First-principles data

Na2ReI4Br2, freestanding sheet by DFT-r2SCAN -> net spin moment 0.3 μB/atom
InCr2FeO4Cl4, freestanding sheet by DFT-r2SCAN (remark: not the ground state) -> net spin moment 0.9 μB/atom
CrF2 (P21/c) by SCAN -> net spin moment 1.3 μB/atom
L11 NiCu, (10-10) face, film 4.4 angstroms in thickness by DFT-PBE -> net spin moment 0.2 μB/atom
CdCl2-type CoCl2, freestanding sheet, 3-layer slab by DFT-HSE06 -> net spin moment 1.0 μB/atom
NaCrSe2 (R-3m, #166), (11-20) face, film 3.7 angstroms in thickness by DFT-PBEsol -> net spin moment 0.8 μB/atom
fcc Co, (001) face, film 5.3 angstroms in thickness by DFT-PBE -> net spin moment 1.8 μB/atom
Mn3Al (Fm-3m), (110) surface, 4.0 Å film by DFT (LDA) (remark: not the ground state; doubtful) -> net spin moment 0.7 μB/atom